Crystal & Symmetry & System & Functional & Remark & Result \\
\hline
tetragonal Sn$_4$NiCo & No. 123 & - & r²SCAN & - & electronic density of states near the Fermi level (within about 0.4 eV) 0.351 states/eV per atom \\
TiHfNbC3 & P3m1 & N substituting for C (next to 3 Hf and 3 Nb), 16.7% N & SCAN & - & electronic density of states near the Fermi level (within about 0.4 eV) 0.253 states/eV per atom \\
hexagonal Ta$_5$Si$_3$ & - & Mo$_{Ta}$ (8-fold site), 1 in 20 & GGA-PBE & - & electronic density of states near the Fermi level (within about 0.4 eV) 0.607 states/eV per atom \\
rock-salt YSb & Fm-3m & Si substituting for Sb, 1 in 16 & GGA-PBE & - & electronic density of states near the Fermi level (within about 0.4 eV) 0.188 states/eV per atom \\
FeCoNi & I4mm & - & GGA-PBEsol & - & electronic density of states near the Fermi level (within about 0.4 eV) 1.108 states/eV per atom; spin polarisation near the Fermi level -52.42 %; maximum site-projected spin moment 2.495 Bohr magnetons \\
hexagonal Ti$_2$Zr$_3$Si$_3$ & No. 193 & W$_{Ti}$, 1 in 8 & GGA-PBEsol & - & electronic density of states near the Fermi level (within about 0.4 eV) 0.573 states/eV per atom \\
hexagonal Sn$_3$C$_2$Ge & No. 186 & Ga$_{Sn}$ (next to 4 C), 16.7% Ga & r²SCAN & - & electronic density of states near the Fermi level (within about 0.4 eV) 0.119 states/eV per atom \\
trigonal ReW$_2$O$_9$ & No. 164 & Ta$_{W}$, 16.7% Ta & GGA-PBEsol & doubtful & electronic density of states near the Fermi level (within about 0.4 eV) 0.127 states/eV per atom \\
tetragonal V$_2$CN & No. 123 & - & r²SCAN & - & electronic density of states near the Fermi level (within about 0.4 eV) 0.659 states/eV per atom \\
fluorite-type CuAl$_2$ & - & - & DFT-LDA & - & electronic density of states near the Fermi level (within about 0.4 eV) 0.269 states/eV per atom \\
CoNi3Si8 & Pmmm & Cu substituting for Ni (site 2 of 2), 1 in 6 & LAK & - & electronic density of states near the Fermi level (within about 0.4 eV) 0.219 states/eV per atom \\
tetragonal Ni$_3$S$_4$ & No. 141 & neutral Ni$_{S}$, 28-atom cell & r2SCAN+rVV10 & - & electronic density of states near the Fermi level (within about 0.4 eV) 0.501 states/eV per atom \\
cubic LiSr$_3$ & No. 225 & - & GGA-PBEsol & - & electronic density of states near the Fermi level (within about 0.4 eV) 1.120 states/eV per atom; ρ$_{0λ}$ averaged over transport directions 23.20 10⁻¹⁶ Ω m²; enthalpy of mixing ΔH$_{mix}$ with respect to pure Im-3m strontium and Im-3m lithium 93.55 meV atom⁻¹ \\
SnGeSc2In2Se8 & C222 & - & r²SCAN & - & electronic density of states near the Fermi level (within about 0.4 eV) 0.184 states/eV per atom \\
Ti6NbN7 & R-3m & C substituting for N (site 1 of 4), 14.3% C & r²SCAN & - & electronic density of states near the Fermi level (within about 0.4 eV) 0.405 states/eV per atom \\
FeCo2PtNi4 & P-4m2 & neutral Pt vacancy, 32-atom cell & r2SCAN+rVV10 & - & electronic density of states near the Fermi level (within about 0.4 eV) 0.800 states/eV per atom; spin polarisation near the Fermi level -64.24 %; total spin moment per cell 38.82 Bohr magnetons; maximum site-projected spin moment 3.039 Bohr magnetons \\
FePdSi4 & R-3m & neutral Si vacancy (7-fold site), 24-atom cell & AM05 & - & electronic density of states near the Fermi level (within about 0.4 eV) 0.462 states/eV per atom \\
skutterudite FeSb$_3$ & - & neutral V$_{Sb}$, 32-atom cell & GGA-PBE & - & electronic density of states near the Fermi level (within about 0.4 eV) 0.743 states/eV per atom; spin polarisation near the Fermi level -42.75 %; total spin moment per cell 5.457 Bohr magnetons; maximum site-projected spin moment 1.517 Bohr magnetons \\
trigonal SnGeSe$_4$ & No. 164 & Al$_{Sn}$, 1 in 4 & DFT-LDA & - & electronic density of states near the Fermi level (within about 0.4 eV) 0.378 states/eV per atom \\
monoclinic SnGeC$_2$Si$_8$ & No. 8 & - & r²SCAN & - & electronic density of states near the Fermi level (within about 0.4 eV) 0.137 states/eV per atom; ω$_{max}$(Γ) of the simulation cell 679.6 cm⁻¹ \\
CsCl-type RuTi & - & neutral O$_{i}$, 32-atom cell & GGA-PBE & - & electronic density of states near the Fermi level (within about 0.4 eV) 0.344 states/eV per atom \\
trigonal Ge$_5$S$_7$Se$_3$ & No. 156 & - & PBE+D3(BJ) & doubtful & electronic density of states near the Fermi level (within about 0.4 eV) 0.154 states/eV per atom \\
Ge3Si2C & P3m1 & neutral O interstitial, 24-atom cell & GFN1-xTB (tight binding) & - & electronic density of states near the Fermi level (within about 0.4 eV) 0.136 states/eV per atom \\
Au & - & neutral Au$_{i}$, 27-atom cell & GGA-PBE & doubtful & electronic density of states near the Fermi level (within about 0.4 eV) 0.293 states/eV per atom \\
cubic ZnMg$_3$Se$_4$ & No. 221 & - & PBE+D3 & doubtful & electronic density of states near the Fermi level (within about 0.4 eV) 0.066 states/eV per atom \\
hexagonal TaWC$_2$ & No. 174 & - & GGA-PBE & - & electronic density of states near the Fermi level (within about 0.4 eV) 0.346 states/eV per atom \\
tetragonal Ti$_2$CN & No. 123 & neutral V$_{N}$, under +1% of biaxial strain in the (001) plane, 32-atom cell & GGA-PBEsol & - & electronic density of states near the Fermi level (within about 0.4 eV) 0.301 states/eV per atom \\
trigonal Ge$_2$PbC$_3$ & No. 156 & - & vdW-DF-cx & - & electronic density of states near the Fermi level (within about 0.4 eV) 0.175 states/eV per atom \\
Zr2Hf2C3N & I4/mmm & - & GGA-PBEsol & - & electronic density of states near the Fermi level (within about 0.4 eV) 0.193 states/eV per atom; ZrHfN$_2$–ZrHfC$_2$ mixing energy (P4/mmm endmembers as reference) -43.54 meV atom⁻¹ \\
trigonal HgPt$_2$Se$_3$ & No. 164 & Au$_{Pt}$ (6-fold site), 25% Au & r²SCAN & - & electronic density of states near the Fermi level (within about 0.4 eV) 0.272 states/eV per atom \\
rhombohedral Hf$_2$CN & No. 166 & W$_{Hf}$, 1 in 14 & GGA-PBEsol & - & electronic density of states near the Fermi level (within about 0.4 eV) 0.215 states/eV per atom \\
TaNbAl6 & P4/mmm & - & GGA-PBE & - & electronic density of states near the Fermi level (within about 0.4 eV) 0.172 states/eV per atom \\